Simulation summary

With r²SCAN + spin-orbit coupling, we obtain for mobile holes (h⁺) in Ba2TeF2 in I4/mmm an absolute Seebeck coefficient S(T = 300 K) at doping level N = 1e+18 cm⁻³ of 548 uV/K, an absolute Seebeck coefficient S(T = 300 K) at doping level N = 1e+19 cm⁻³ of 350 uV/K, an absolute Seebeck coefficient S(T = 300 K) at doping level N = 1e+20 cm⁻³ of 160 uV/K and an absolute Seebeck coefficient S(T = 300 K) at doping level N = 1e+21 cm⁻³ of 99 uV/K.

Calculations on free carriers (electrons) in BaMg5Si3 in Cmcm with HSE06 + spin-orbit coupling yield an absolute Seebeck coefficient S(T = 300 K) at doping level N = 1e+18 cm⁻³ of -8 uV/K, an absolute Seebeck coefficient S(T = 300 K) at doping level N = 1e+19 cm⁻³ of -183 uV/K, an absolute Seebeck coefficient S(T = 300 K) at doping level N = 1e+20 cm⁻³ of -104 uV/K and an absolute Seebeck coefficient S(T = 300 K) at doping level N = 1e+21 cm⁻³ of -23 uV/K.

With r²SCAN + spin-orbit coupling, we obtain for holes in InTeBr in P21/c an absolute Seebeck coefficient S(T = 300 K) at doping level N = 1e+18 cm⁻³ of 462 uV/K, an absolute Seebeck coefficient S(T = 300 K) at doping level N = 1e+19 cm⁻³ of 269 uV/K, an absolute Seebeck coefficient S(T = 300 K) at doping level N = 1e+20 cm⁻³ of 111 uV/K and an absolute Seebeck coefficient S(T = 300 K) at doping level N = 1e+21 cm⁻³ of 35 uV/K.

With HSE06 + spin-orbit coupling, we obtain for free carriers (electrons) in Ba2Ca2BiSbO in I4mm an absolute Seebeck coefficient S(T = 300 K) at doping level N = 1e+18 cm⁻³ of -304 uV/K, an absolute Seebeck coefficient S(T = 300 K) at doping level N = 1e+19 cm⁻³ of -131 uV/K and an absolute Seebeck coefficient S(T = 300 K) at doping level N = 1e+20 cm⁻³ of -41 uV/K.

With HSE06 + spin-orbit coupling, we obtain for free carriers (electrons) in LiBaBS3 in P21/c an absolute Seebeck coefficient S(T = 300 K) at doping level N = 1e+18 cm⁻³ of -457 uV/K, an absolute Seebeck coefficient S(T = 300 K) at doping level N = 1e+19 cm⁻³ of -263 uV/K, an absolute Seebeck coefficient S(T = 300 K) at doping level N = 1e+20 cm⁻³ of -99 uV/K and an absolute Seebeck coefficient S(T = 300 K) at doping level N = 1e+21 cm⁻³ of -31 uV/K.

With r²SCAN + spin-orbit coupling, we obtain for free carriers (electrons) in LaGaTiO5 in C2/c an absolute Seebeck coefficient S(T = 300 K) at doping level N = 1e+18 cm⁻³ of -595 uV/K, an absolute Seebeck coefficient S(T = 300 K) at doping level N = 1e+19 cm⁻³ of -400 uV/K, an absolute Seebeck coefficient S(T = 300 K) at doping level N = 1e+20 cm⁻³ of -227 uV/K and an absolute Seebeck coefficient S(T = 300 K) at doping level N = 1e+21 cm⁻³ of -132 uV/K.

Calculations on free carriers (electrons) in Mg3ZnS4 in P-43m with HSE06 + spin-orbit coupling yield an absolute Seebeck coefficient S(T = 300 K) at doping level N = 1e+18 cm⁻³ of -318 uV/K, an absolute Seebeck coefficient S(T = 300 K) at doping level N = 1e+19 cm⁻³ of -139 uV/K and an absolute Seebeck coefficient S(T = 300 K) at doping level N = 1e+20 cm⁻³ of -37 uV/K.

Calculations on mobile holes (h⁺) in SrBiS2F in P4/nmm with HSE06 + spin-orbit coupling yield an absolute Seebeck coefficient S(T = 300 K) at doping level N = 1e+18 cm⁻³ of 532 uV/K, an absolute Seebeck coefficient S(T = 300 K) at doping level N = 1e+19 cm⁻³ of 333 uV/K, an absolute Seebeck coefficient S(T = 300 K) at doping level N = 1e+20 cm⁻³ of 127 uV/K and an absolute Seebeck coefficient S(T = 300 K) at doping level N = 1e+21 cm⁻³ of 19 uV/K.